| formula | space group | case | functional | result | experiment |
|---|---|---|---|---|---|
| thallium lead iodide (TlPbI<sub>3</sub>) | Cmcm | - | PBE | average electronic part of the relative permittivity 6.191; n<sub>∞</sub> (orientational average) 2.488 | - |
| rock-salt lithium bromide | Fm-3m | +1.8% shear strain between [001] and [110] | PBEsol | average electronic part of the relative permittivity 3.543; n<sub>∞</sub> (orientational average) 1.882; lowest zone-centre optic mode frequency (negative when imaginary) 226.7 cm^-1 | unstrained LiBr (Fm-3m): electronic permittivity = 3.2 (from n squared); unstrained LiBr (cubic, Fm-3m): refractive index = 1.783 (single crystal, at 589 nm, 298 K) |